Calculated properties

We ran r2SCAN+rVV10 on the band of the antisymmetric C-H stretch of CH2 bonded to C and Ir (one mode per cell) at the reacting site after the step ZnEt2 → ZnEt* + Et* on pristine Ir(111) slab (cell covering 1.0 square nanometres) (remark: the product may have lower forms) and found that its mean internuclear distance r of the bonds taking part in the stretch is 1.095 Å. When interstitial O near the interface of amorphous HfO2 on amorphous InGa3Zn2O8 (2.5 Å into the amorphous HfO2 from interface 1, bonded to 2 Hf + 1 O at charge +2, bonded to 3 Hf + 1 Zn at charge -2, Fermi level at the VBM of amorphous InGa3Zn2O8, against O2 molecules) is calculated with DFT (r2SCAN) (remark: one site in one model; its depth differs with its charge; not checked against measurements), the defect formation energy in charge state +2 is 0.05 eV. When a near-interface Si dangling bond backbonded to 2 Si + 1 O, SiO₂ on Si(001), model 3 (0.7 Å into the Si from interface 2, total charge 0, reaction: Si• + H2O → Si-OH + H) is calculated with HISS + transition-state theory with a kT/h prefactor (remark: one path at one site in one model; the bonds that change differ from those named; the released atom ends up bonded, not free; only one step of a longer route, starting from an intermediate; not checked against measurements), the log10 of the ZPE-corrected reverse rate constant in s⁻¹ at 125 °C is 0.9 and the log10 of the ZPE-corrected reverse rate constant in s⁻¹ at 400 °C is 6.0. When orthorhombic MgZnO₂ (Pmc2₁) doped with Ce at 3.12% of the Mg sites, i.e. 6.6×10²⁰ Ce per cm³ (ordered alloy supercell, periodic charge-neutral doping, pristine r2SCAN lattice constants, SOC not included) is calculated with LAK on r2SCAN geometries (remark: not checked against measurements), the band center of the majority-spin Ce d impurity band in the conduction band relative to E_VBM is 6.17 eV, the minimum energy of the spin-majority Ce d level in the CB, measured from the valence band maximum is 6.07 eV, the upper edge of the majority-spin Ce d band in the conduction band, above the VBM is 6.27 eV, the majority-spin CB Ce d level occupation is 0.0 % and the PDOS weight on Ce of the majority-spin Ce-d conduction-band level is 47 %. We ran r2SCAN on r2SCAN+rVV10 geometries on a C atom (bonded to 3 H and B, and to Ti of the surface; one of 2 alike) of intact adsorbed BMe3 on bare TiN (100) substrate (surface concentration Γ = 0.86 nm⁻²) (remark: the hole is probably overscreened in this small cell) and found that its Bader charge of C with the core hole (hole charge included) is -1.40 e and its ΔN_Bader of the adsorbate (core-hole state minus ground state, overestimates charge transfer) is 0.35. When the Zn-decorated (001) Σ5 twist GB in BCC Mo (substitutional at Mo site, 1.01 solute atoms/nm²) is calculated with LAK + Landauer transport (remark: the same calculation in r2SCAN missed its lab check on pure metals' clean boundaries; may not be converged), the segregation-induced change in GB specific resistance is 0.040 fΩ m², the AR is 1.22 fΩ m², the 1 − T̄ (T̄ = mean electron transmission probability) is 59.4 % and the Landauer conductance divided by cross-sectional area is 0.4853 ×10¹⁵ S/m². When a S–vacancy defect pair (S_N–Vac_Ga) in Ga1 N1 (charge -2, Cs symmetry, local vibrational mode: the highest of 4, mainly a stretch of Ga-S, in a phonon gap) is calculated with DFT (r2SCAN), the kinetic energy distribution (KED) fraction for the S atom in the defect is 0.48, the squared amplitude of the normalized mass-weighted eigenvector on a nearby N atom (larger value of 2 such atoms) is 0.13, the fraction of the mode's kinetic energy on a Ga atom 2.24 Å from the defect's S atom is 0.09, the normalised kinetic energy distribution (KED) weight of the N atom contributing less to the mode out of 2 nearby is 0.05, the kinetic energy fraction of the mode localized on a Ga atom near the defect is 0.03 and the fraction of the mode's kinetic energy on a Ga atom 2.26 Å from the defect's S atom is 0.02. We ran G0W0@ωB97X-D3(BJ)//ωB97X-D3(BJ) on gaseous SiF3(OPh) (name: trifluoro(phenoxy)silane) (remark: not checked against measurements) and found that its ionisation energy of occupied level 26, counted from the highest, degenerate levels grouped is 38.9 eV.